[r²SCAN-D4//ωB97X-D3(BJ)] gaseous Cu(OH)2, name: dihydroxocopper (remark: not checked against measurements; the double hybrid and the other functionals disagree): vertical electron affinity = 2.03 eV, adiabatic electron affinity = 2.18 eV, anion vertical detachment energy = 2.67 eV
[ωB97M-V//ωB97X-D3(BJ)] gaseous SnClI3, name: chlorotriiodotin (remark: not checked against measurements; probably a little low, as the bonds to iodine come out too short): vertical electron affinity = 1.66 eV, anion vertical detachment energy = 3.18 eV
[B2GP-PLYP-D3(BJ)//ωB97X-D3(BJ)] gaseous IrS3, name: iridium trisulfide (remark: not checked against measurements): vertical electron affinity = 3.32 eV, adiabatic electron affinity = 3.44 eV, anion vertical detachment energy = 3.53 eV
[r²SCAN-D4//ωB97X-D3(BJ)] gaseous ScI2, name: scandium diiodide (remark: not checked against measurements; not a one-electron transition, so may not be a spectrum's first strong band; probably a little low, as the bonds to iodine come out too short): vertical electron affinity = 1.72 eV, anion vertical detachment energy = 1.74 eV
[PBE0-D3(BJ)//ωB97X-D3(BJ)] gaseous AlFI2, name: fluorodiiodoaluminium (remark: not checked against measurements): vertical electron affinity = 0.42 eV, adiabatic electron affinity = 1.64 eV, anion vertical detachment energy = 2.65 eV
[B2GP-PLYP-D3(BJ)//ωB97X-D3(BJ)] gaseous Ni(MeCp), name: (methylcyclopentadienyl)nickel (remark: not checked against measurements): vertical electron affinity = 0.65 eV
[ωB97M-V//ωB97X-D3(BJ)] gaseous AsO2I, name: iododioxoarsenic (remark: not checked against measurements; probably a little low, as the bonds to iodine come out too short): vertical electron affinity = 1.72 eV, anion vertical detachment energy = 3.97 eV
[ωB97M-V//ωB97X-D3(BJ)] gaseous Ir(N2), name: (dinitrogen)iridium (remark: not checked against measurements; unsure, as CCSD(T) disagrees; spin-contaminated): vertical electron affinity = 0.72 eV
[CCSD(T)//ωB97X-D3(BJ)] gaseous Co(CO)2, name: dicarbonylcobalt (remark: not checked against measurements): vertical electron affinity = 0.43 eV
[r²SCAN-D4//ωB97X-D3(BJ)] gaseous V(SH), name: (sulfanyl)vanadium (remark: not checked against measurements; not a one-electron transition, so may not be a spectrum's first strong band): vertical electron affinity = 0.68 eV, anion vertical detachment energy = 0.79 eV
[B2GP-PLYP-D3(BJ)//ωB97X-D3(BJ)] gaseous Fe(CO)4, name: tetracarbonyliron (remark: not checked against measurements; the double hybrid and the other functionals disagree; a ground state's spin is unsure; spin-contaminated): vertical electron affinity = 0.61 eV
[CCSD(T)//ωB97X-D3(BJ)] gaseous SiBr3I, name: tribromoiodosilane (remark: not checked against measurements): vertical electron affinity = 0.22 eV, adiabatic electron affinity = 1.39 eV, anion vertical detachment energy = 2.70 eV